Calculated properties

We ran PBE+D3(BJ) on Sb$_{2}$Se$_{3}$ (antimony triselenide) (space group Pnma) (+0.75% uniaxial strain along [010]) and found that its orientationally averaged effective hole mass (harmonic average) is 0.404 m₀, its total energy per atom referenced to zero strain is 0.285 meV/atom and its uniaxial tensile stress (negative in compression) is 0.484 GPa. We ran rigid-ion Morse (force field) on TiFe$_{2}$SrO$_{6}$ (space group P4/mmm) (remark: without LO-TO splitting) and found that its highest Γ-point phonon frequency is 854 1/cm.